At the SOGGA11 level, Au2 Hf2 In1 [P4<sub>2</sub>/mnm] shows a formation energy of -0.6 eV/atom.

At the WC level, Sc5HfZn6 [Cmmm] (remark: doubtful: it includes the strain energy of another functional's geometry) shows a formation energy of -0.3 eV/atom.

At the DFT-r2SCAN level, P1 Pd1 Sc1 [Pnma] shows a formation energy of -1.4 eV/atom.

At the DFT-r2SCAN level, Al5 Pd6 [Immm] shows a formation energy of -0.8 eV/atom.

According to DFT (LDA), Si1 Ti5 [R32] (remark: doubtful: it includes the strain energy of another functional's geometry) has a formation energy of -0.3 eV/atom.

At the DFT-r2SCAN level, Mg3Y3RhPd2 [P-62m] shows a formation energy of -0.7 eV/atom.

According to SevenNet-l3i5 (machine-learned potential), Sc8RuPtPd4Zn2 [C2/m] has a formation energy of -0.8 eV/atom.

At the r2SCAN+rVV10 level, Fe1 Ru3 Sc4 [I4/mmm] (remark: doubtful: it includes the strain energy of another functional's geometry) shows a formation energy of -0.4 eV/atom.

At the DFT-PBEsol level, Sc2Al3InTe8 [C2/m] shows a formation energy of -0.6 eV/atom.

At the DFT (LDA) level, As1 Au3 K1 Na2 P1 [R3m] shows a formation energy of -0.4 eV/atom.

According to vdW-DF2, Ti3TaNb2GeSi2 [Amm2] has a formation energy of -0.4 eV/atom.

At the MS-B86bl level, Fe1 Zr3 [P4/mmm] (remark: doubtful: it includes the strain energy of another functional's geometry) shows a formation energy of -0.1 eV/atom.